{"formula": "ZB gallium arsenide", "case": "As-site Cl, charge +1, spin 1/2, about C3v symmetry, nucleus: As with 4 Ga at 2.45 to 2.46 Å, 8.39 Å from the atom with the most spin, mean of 6 alike", "xc": "HSE06", "remark": "this charge is never the stable one", "CQ(⁷⁵As) [MHz]": 7.60, "EFG asymmetry (Vxx − Vyy)/Vzz": 0.38, "site spin magnetisation (Voronoi-cell integration) [electrons]": 0.001}